Calculated properties

formula & case & method & remark & relaxation energy (charge -1, from the geometry of charge -2) [eV] & Huang Rhys factor (charge -1, from the geometry of charge -2) & effective phonon energy (charge -1, along the -1/-2 configuration coordinate) [meV] & relaxation energy (charge -2, from the geometry of charge -1) [eV] & Huang Rhys factor (charge -2, from the geometry of charge -1) & effective phonon energy (charge -2, along the -1/-2 configuration coordinate) [meV] \\
\hline
monoclinic Ga$_2$O$_3$ & (C$_{\mathrm{O}}$–v$_{\mathrm{O}}$) defect complex, at O sites with 3 Ga neighbors (average 1.91 Å) and 4 Ga neighbors (average 2.01 Å), spin moment 1 μB in the -1 charge state and 0 μB in the -2 charge state, with the -2 charge state in a metastable structure & r2SCAN & one charge is never the lowest (negative U); such values missed their lab check & 0.96 & 30 & 26 & 0.87 & 26 & 26 \\